{"formula": "non-crystalline Ga₂O₃", "case": "O atom (bonded to 3 Ga; 2.81 Å from the defect) (the lower in coupling of 2 such) at interstitial H (charge -1; as H on metal; nearest metals Ga at 1.6 Å, Ga at 2.2 Å, Ga at 2.5 Å, Ga at 2.6 Å and Ga at 3.2 Å)", "xc": "LAK on r²SCAN geometries", "remark": "such values missed their lab check; a learned potential made the glass; usually not the lowest form at this charge; includes a lasting rearrangement of the glass", "oxygen-17 quadrupolar coupling C_Q [MHz]": 5.26}
{"formula": "theta-Al₂O₃", "case": "substitutional fluorine impurity at the oxygen site (F_{O}), charge 0, spin 1/2, on the O site with 3 Al at a mean 1.79 Å, about Cs symmetry, nucleus: Al with 1 F at 1.81 Å and 5 O at 1.82 to 2.00 Å, 3.51 Å from the atom with the most spin", "xc": "r²SCAN on HSE06 geometries", "remark": "this charge is never the stable one", "e²qQ/h of ²⁷Al [MHz]": 4.08, "Voronoi spin population of the atom [electrons]": 0.009}
{"formula": "gaseous RhCp(C2H4)(CO)", "case": "name: carbonyl(cyclopentadienyl)(ethylene)rhodium", "xc": "binary-encounter-Bethe (BEB) theory on Hartree-Fock orbitals with an ωB97M-V threshold", "remark": "not checked against measurements; Hartree-Fock's electronic state may differ from DFT's", "electron-impact TICS at 50 eV [Å²]": 21.7, "electron-impact TICS at 70 eV [Å²]": 23.3, "electron-impact TICS at 100 eV [Å²]": 23.0, "electron-impact TICS at 200 eV [Å²]": 18.7, "electron-impact TICS at 500 eV [Å²]": 11.2, "electron-impact TICS at 1000 eV [Å²]": 6.86}
{"formula": "gaseous In(CF3)2", "case": "name: bis(trifluoromethyl)indium", "xc": "r²SCAN-D4//ωB97X-D3(BJ)", "remark": "not checked against measurements", "vertical ionization potential [eV]": 8.55, "adiabatic ionization energy (AIE) [eV]": 7.56, "vertical EA [eV]": 2.08, "electron affinity E(optimized neutral) − E(optimized anion) [eV]": 2.76, "VDE of the anion [eV]": 3.16}